Calculated properties

2-atom Bi cluster on the bare, p(2×2)-reconstructed Si(100) surface with buckled dimers, lowest-energy structure found, unreacted with the surface by PBEsol (remark: the same calculation in r2SCAN+rVV10 missed its lab check) → Eb = [n E_adatom/slab − E_cluster/slab − (n − 1) E_slab]/n 0.83 eV, adatom detachment energy (one atom, final state an isolated adatom) 1.65 eV, per-atom atomisation energy of the adsorbed cluster into gas-phase atoms, leaving the clean slab 3.70 eV
GaAlAs2 (P-4m2) with a substitutional Mg concentration of 6.8×10²⁰/cm³ (6.25% of Ga lattice sites), ordered alloy, neutral dopants in a periodic supercell, undoped r2SCAN lattice parameters by r2SCAN (remark: not checked against measurements) → mean normal strain (εxx + εyy + εzz)/3 on freeing the cell 0.158 %, eigenstrain along the c axis 0.187 %, lattice strain perpendicular to the c axis upon cell relaxation 0.143 %, relative change in lattice parameter per unit dopant concentration 2.31 Å3, theoretical change in Eg due only to the lattice strain from the dopants -0.016 eV
tetragonal SrTiO3 (space group No. 140), Ag_Ti defect, charge -3, atom: O with 1 Ti at 1.78 Å, 1 Ag at 2.22 Å and 4 Sr at 2.49 to 3.09 Å, 2.2 Å from the defect by PBEsol ΔSCF on r2SCAN geometries (remark: such values missed their lab check) → O 1s core-level shift relative to the same site in the perfect crystal -0.19 eV, ΔEB(O 1s) relative to the perfect-crystal O site average -0.20 eV
diffusion of the interstitial C in bulk C54 TiSi2 by RPBE+D4 (remark: the same calculation in r2SCAN missed its lab check) → migration energy barrier 1.00 eV
oxygen vacancy near the a-La2O3/a-SiO2 interface, within a-La2O3, 2.9 Å beyond interface 2, first shell of 4 La by HSE06 (remark: one site in one model; the glass itself may hold the carrier; includes a wider rearrangement of the stack; the carrier is trapped on other atoms nearby; not converged with the cell's size; a lower structure may be missing; this method missed its lab check) → thermodynamic transition level ε(+2/+1) relative to the valence band maximum of amorphous La2O3 3.85 eV, CTL (+2/+1) depth below the a-La2O3 CBM 0.87 eV, thermodynamic transition level ε(+2/+1) relative to the valence band maximum of amorphous SiO2 5.96 eV, CTL (+2/+1) depth below the a-SiO2 CBM 1.51 eV
cubic Y2O3, O_i defect, total magnetic moment 1 μB for q = -1 and 0 μB for q = -2 by HSE06 (remark: one charge is never the lowest (negative U); the host also self-traps holes; such barriers missed their lab check, and real ones can be far lower) → ΔEb for h⁺ capture (Marcus), initial charge state -2 0.01 eV
aqueous cleavage of the Hf-O bond of Hf(OH)3-OHf(OH)3 (a cluster model of HfO2) by oxalic acid, 1 M etchant, 3 more waters treated explicitly, bond from the metal to the incoming group forms first by PBE0-D3(BJ)/SMD//B3LYP-D4 (remark: this method missed its lab check; the metal has fewer neighbors than in many solids, so may react far more easily than its film; the metal may hold too few waters; ωB97M-V's barriers on metals are below measured ones; forms with a further bridge, which can be much lower, were left out) → largest free energy barrier at 25 °C measured from the reactants or any preceding on- or off-pathway minimum 57.9 kJ mol⁻¹, base-10 logarithm of the per-bond Eyring rate in s⁻¹ at 25 °C and an etchant concentration of 1 mol L⁻¹ 2.6
Ta(NMe2)5 adsorbed on bare Cu2O(111), undissociated, 0.81 molecules/nm² by HSE06-D3//r2SCAN+rVV10 (remark: not checked against measurements) → ΔE_ads (negative means binding) -2.74 eV
(Zn, W)-codoped t-ZrO2 (P42/nmc) with dopants on 3.12% and 3.12% of cation sites, respectively, fully relaxed, single Zr30ZnWO64 SQS by r2SCAN+rVV10 → average Bader charge of Zn 1.40 e
wurtzite-structured ZnO(0001) thin film with zirconium (0001) top and bottom electrodes shorted together, 8 cation monolayers, hcp Zr strained to match the film in-plane, single-domain by r2SCAN+rVV10 (remark: not checked against measurements; an interface reacted) → out-of-plane strain at the film centre with respect to bulk constrained to the same in-plane lattice -0.1 %
GaN(10-10) terminated by one NH2 per top Ga and one H per top N, loaded with 2.0 HCl/nm², surface unit cell of 0.99 nm² by r2SCAN+rVV10 → mean net atomic charge (Bader) of added H with 1 N neighbors 0.48 e, d_H-N (avg.), added H bound to 1 N 1.050 Å
O vacancy near the nitrided SiO2/4H-SiC interface (polar faces), nitrided SiO2/4H-SiC(0001) interface 1 (Si face), 2.0 Å into the a-SiO2, site coordinated by 2 Si by r2SCAN (remark: one site in one model; the carrier is trapped on other atoms nearby; its rebonding leaves an atom further out short of a bond; the same calculation in HSE06 missed its lab check) → Et − Ev (+2/+1), 4H-SiC 0.89 eV, Et − Ev (+1/0), 4H-SiC 1.91 eV
amorphous Ga-Zn-O with Ga:Zn = 5:1, Ga atom (with a share of the trapped electrons; neighbours O at 1.87, 1.89 and 1.95 Å; nearest metal Ga at 2.43 Å; 1.6 Å from the defect) at an O vacancy holding one H (charge -1; as H on metal; the missing O was bonded to 3 Ga and 1 Zn; nearest metals Ga at 1.6 Å, Ga at 1.7 Å, Ga at 2.3 Å, Zn at 2.6 Å and Ga at 3.4 Å) by LAK ΔSCF on r2SCAN geometries (remark: not checked against measurements; a learned potential made the glass; metals trap two of the electrons; without the cell's charged background, about 0.2 eV higher per unit of positive charge) → Ga 2p core-level binding energy shift relative to the Ga average in the defect-free film -0.75 eV
beta-Ga2O3, Se_O defect, charge +1, spin 1/2, on the O site with 3 Ga at a mean 1.91 Å, about C1 symmetry, nucleus: Ga with 3 O at 1.81 to 1.83 Å and 1 Se at 2.32 Å, 2.32 Å from the atom with the most spin by r2SCAN on HSE06 geometries (remark: this charge is never the stable one; the isotropic part lacks core polarization; in a test radical the isotropic part was over 25% off the all-electron value) → ⁶⁹Ga isotropic hyperfine coupling -41.8 MHz, anisotropic part (A∥ − a_iso)/2 of the ⁶⁹Ga hyperfine interaction -1.62 MHz
In3AlAs4 (space group P-43m), Gd on Al's site, an ordered alloy, in the growth that favours it most, with chemical potentials relative to the elements of -2.92 eV for Gd and -0.49 eV for Al by r2SCAN+rVV10 with HSE06 band edges (remark: the guest's 4f shell is frozen; not checked against measurements) → defect formation energy at the valence band maximum (q = 0) 1.73 eV, defect formation energy with EF halfway between the VBM and CBM 1.73 eV
amorphous In-Zn-O with In:Zn = 1:2, O atom (bonded to 3 In and 2 Zn; 2.69 Å from the defect) at an O vacancy holding one H (charge +1; as H on metal; the missing O was bonded to 2 In and 2 Zn; nearest metals Zn at 1.9 Å, In at 2.0 Å, Zn at 2.3 Å, In at 2.4 Å and Zn at 3.3 Å) by HSE06 on r2SCAN geometries (remark: such values missed their lab check; a learned potential made the glass) → ¹⁷O quadrupolar coupling constant C_Q 2.15 MHz